Calculated properties

GGA-PBEsol run on Nowotny–Juza lithium zinc phosphide, -1% (001) biaxial strain finished: directionally averaged hole effective mass (harmonic mean) = 0.220 mₑ, strain energy per atom = 1.600 meV/atom, average of the two in-plane principal stresses (tension taken as positive) = -1.573 GPa